Simulation summary

r²SCAN run on bixbyite Y2O3, interstitial Ti diffusion, path: the lowest for long-range travel, charge +2 (remark: a rival form or path lies close; the supercell may bias an open shell's anisotropy; a doubtful electronic state; it may have changed its form; not checked against measurements) finished: diffusion barrier with +2% equibiaxial strain applied in the (001) plane (most favourable orientation) = 1.702 eV